First-principles data

Calculations on NSiTa3 (Cmcm) with r2SCAN+rVV10 yield a work of adhesion to the MgO(001) surface from r2SCAN with the rVV10 van der Waals correction of 0.66 J/m2, a r2SCAN+rVV10 interface energy with MgO(001) of 2.48 J/m2 and a r2SCAN+rVV10 wetting ratio with MgO(001) of 0.18.